Calculated properties

Sn<sub>3</sub>Lu<sub>2</sub>Cs<sub>2</sub>O<sub>10</sub> (Cmcm, No. 63) was studied in DFT-r2SCAN, where its net moment equals 0.00 μB/atom.
KCuTe (P63/mmc) was studied in r2SCAN+rVV10 (remark: without LO-TO splitting), where its top optical phonon equals 183 cm-1.
Within DFT-r2SCAN, WSnO<sub>4</sub> (P2<sub>1</sub>/c, No. 14) is found to have a calculated Kane energy of the transition across the least direct gap of 0.21 eV.
Within DFT-r2SCAN, delafossite RhCuO<sub>2</sub> (gap: G0W0, wavelength: 589, thickness: 500) is found to have a calculated Kane energy of the transition across the least direct gap of 0.60 eV.
PdAlGe (F-43m) was studied in DFT-r2SCAN, where its mean ε2 of the transitions between bands from 800 to 2500 nm equals 12.3, its mean absorption of a small sphere in water from 700 to 1350 nm equals 7.2 μm² per μm³ and its mean absorption of a small sphere in water from 400 to 700 nm equals 17.0 μm² per μm³.
Within GW (G₀W₀@r2SCAN), Sr5Au2O8 (I4/mmm) (start: r²SCAN) is found to have a calculated band gap of 3.39 eV.
Pd<sub>3</sub>Rb<sub>2</sub>Se<sub>4</sub> (Fddd, No. 70) was studied in DFT-r2SCAN, where its net moment equals 0.00 μB/atom.
Li2TeO4 (P4122) (temperature: 300) was studied in Boltzmann equation in r2SCAN, where its mean lattice thermal conductivity at 300 K by the Boltzmann equation in r2SCAN equals 4.02 W/(m K), its lattice thermal conductivity in r2SCAN at 300 K in the worst direction equals 4.00 W/(m K), its ratio of the lattice thermal conductivity in r2SCAN at 300 K in the best direction to that in the worst equals 1.0, its mean width of the phonons, as a share of their frequency, in r2SCAN at 300 K equals 2.7 % and its share of the lattice thermal conductivity that is tunnelling between modes at 300 K by the Boltzmann equation in r2SCAN equals 12 %.